Simulation summary

a-InGaZnO4 (cooling rate 3 K/ps), O atom (bonded to 1 Ga and 2 Zn; to 2 Ga and 2 Zn without the defect; 2.13 Å from the defect) at an O vacancy (charge 0; the missing O was bonded to 2 In, 1 Ga and 1 Zn; nearest metals Zn at 1.5 Å, In at 1.9 Å, Ga at 2.1 Å, In at 3.0 Å and Ga at 3.6 Å) | r2SCAN meta-GGA (remark: such values missed their lab check; a learned potential made the glass; includes a lasting rearrangement of the glass) | ¹⁷O quadrupole coupling C_Q (eQV_zz/h): 6.01 MHz | EFG tensor asymmetry: 0.60